DFT results

| Formula | Symmetry | Case | Theory | Remark | Result |
|---|---|---|---|---|---|
| TaCl5 adsorbed on Si-terminated TaSi2(10-12) | - | - | rev-vdW-DF2 | - | shortest bond from adsorbate Ta to surface Si 2.55 Å; shortest bond from adsorbate Ta to surface Ta 3.33 Å; shortest bond from adsorbate Cl to surface Si 2.21 Å; shortest bond from adsorbate Cl to surface Ta 2.50 Å; longest Ta-Cl bond length within the adsorbate 2.74 Å |
| gaseous WO2(OH)2 | - | name: dihydroxodioxotungsten | ωB97X-D3(BJ) | - | zero-point energy 0.902 eV; lowest harmonic wavenumber 210 cm-1; highest harmonic wavenumber 3917 cm-1 |
| Nd-substituted GaN in the zinc blende structure, with a Nd cation site fraction of 16.7% | - | unstressed, disorder represented by a single Ga40Nd8N48 quasirandom cell | DFT-LDA | not checked against measurements | energy relative to the wurtzite phase 39.6 meV per formula unit |
| amorphous Ta2O5 with 4.7 OH/nm² | - | tricarbonyl(cycloheptatriene)molybdenum adsorbed, 1.27 nm² periodic slab, gas held at 10 Pa | transition-state theory on optB88-vdW//r2SCAN+rVV10 | not checked against measurements; one patch of a glass that a learned potential made; the slab has a lower form | log10 of the equilibrium fractional coverage by the intact molecule, ignoring reactions (250 °C) -0.9 |
| Ga2O3 (amorphous) | - | O atom (of a hydroxyl; neighbours Ga at 1.95 Å (which has 5 O), Ga at 1.96 Å (5 O); H at 0.975 Å; 0.98 Å from the defect) at interstitial H (charge +1; as a hydroxyl; nearest metals Ga at 2.3 Å, Ga at 2.4 Å, Ga at 2.5 Å, Ga at 2.7 Å and Ga at 3.1 Å) | r2SCAN ΔSCF | a learned potential made the glass; without the cell's charged background, about 0.2 eV higher per unit of positive charge | core-level O 1s binding-energy shift (relative to its element's mean in the defect-free film) 1.14 eV |
| a-InGaZnO4 at a low density of 4.75 g/cm³ | - | O atom (neighbours Zn at 1.92 Å (which has 4 O), In at 2.00 Å (4 O), In at 2.08 Å (5 O); 2.39 Å from the defect) at an O vacancy (charge +2; the missing O was bonded to 3 In; nearest metals In at 2.4 Å, In at 2.6 Å, In at 2.9 Å, Zn at 3.1 Å and In at 4.0 Å) | r2SCAN meta-GGA | such values missed their lab check; a learned potential made the glass | quadrupole coupling C_Q of ¹⁷O 6.12 MHz; field-gradient asymmetry η 0.53 |
| Au1 Ba1 | Pnma, no. 62 | r²SCAN geometry, b < c < a setting | r2SCAN + Boltzmann transport with a constant relaxation time | this method missed its lab check on Hall coefficients for a constant mean free path; the mean Hall coefficient's sign depends on the scattering that is assumed | ordinary weak-field Hall coefficient at 295 K (negative if electron-like) (field along a) 2.49 ×10⁻¹⁰ m³/C; ordinary weak-field Hall coefficient at 295 K (negative if electron-like) (field along b) -3.31 ×10⁻¹⁰ m³/C; ordinary weak-field Hall coefficient at 295 K (negative if electron-like) (field along c) 10.8 ×10⁻¹⁰ m³/C; ordinary weak-field Hall coefficient at 295 K (negative if electron-like) (averaged over directions) 3.33 ×10⁻¹⁰ m³/C |
| alpha-aluminum(III) oxide | R-3c, no. 167 | V(Al) defect, total spin moment of 3 μB in the +2 charge state and 2 μB in the +1 charge state | HSE06 hybrid DFT | the same atoms are lower as another defect; such values missed their lab check | relaxation energy (charge +2, from the geometry of charge +1) 1.15 eV; Huang Rhys factor (charge +2, from the geometry of charge +1) 17; effective phonon energy (charge +2, along the +2/+1 configuration coordinate) 57 meV; relaxation energy (charge +1, from the geometry of charge +2) 1.32 eV; Huang Rhys factor (charge +1, from the geometry of charge +2) 18; effective phonon energy (charge +1, along the +2/+1 configuration coordinate) 64 meV |
| 4H-carborundum | - | Pt(i) defect | r2SCAN meta-GGA | - | Bader charge of the Pt atom (defect charge +2) -0.78 e; Bader charge of the Pt atom (defect charge +1) -1.01 e; Bader charge of the Pt atom (defect charge 0) -1.03 e |
| gaseous ZnCl(NHiPr) | - | - | PBE0-D3(BJ) | - | Zn-Cl distance (centre to ligand) 2.077 Å; Zn-N distance (centre to ligand) 1.800 Å; intrinsic atomic orbital charge on the central Zn 1.32 e; Bader charge on the central Zn 1.07 e |
| gas-phase dissociative ionization e⁻ + RhCp(NH3) → Rh(NH3) + Cp⁺ + 2 e⁻ | - | - | B2GP-PLYP-D3(BJ)//ωB97X-D3(BJ) | not checked against measurements | thermochemical threshold energy at 0 K 11.63 eV |
| dissociation of adsorbed C2H6 into adsorbed C2H5 and H on Mo(111) | - | - | rev-vdW-DF2 | not checked against measurements | reaction energy (each species adsorbed separately) -0.36 eV |